DFT results

PBEsol+SOC run on Cu1 Mn2 Pd3 (P4/mmm, #123) finished: magnetic moment = 0.00 μ_B/atom
optB88-vdW run on Cr1 Cu3 Se2 Te2 (Cmm2, #35) finished: magnetic moment = 0.13 μ_B/atom
LDA run on ScVO2Br2 (Pmm2) finished: magnetic moment = 0.33 μ_B/atom
PBEsol run on Fe1 Ga1 (Pm-3m, #221) finished: magnetic moment = 0.35 μ_B/atom